HgZn2STeSe (Cm) by DFT-r2SCAN (remark: doubtful: it includes the strain energy of another functional's geometry) → ΔE_mix vs. P3m1 HgZn2SSe2 and P3m1 HgZn2STe2 4.881 meV atom⁻¹